[DFT-LDA] fluorite-type CoSi2 (Fm-3m): length of lattice vector a = 5.286 Å [lab value: a = 5.37 Å (CaF2 type)]
[GGA-PBE] HfSi (#194): length of lattice vector a = 3.743 Å, unit-cell parameter c = 6.656 Å, density = 8.494 g/cm^3, mean nearest-neighbor separation = 2.728 Å, smallest interatomic separation = 2.728 Å [lab value: HfSi (FeB type, Pnma): density = 10.27 g/cm³]
[GGA-PBE] Ga3AlN4 (C2/m): length of lattice vector a = 9.899 Å, cell parameter along the b axis = 2.984 Å, unit-cell parameter c = 5.172 Å, density = 6.451 g/cm^3, mean nearest-neighbor separation = 2.089 Å, conventional unit-cell parameter β = 99.99 degrees
[GGA-PBEsol] Ge3C (#187): length of lattice vector a = 3.600 Å, unit-cell parameter c = 12.38 Å, density = 5.495 g/cm^3, mean nearest-neighbor separation = 2.115 Å, smallest interatomic separation = 1.588 Å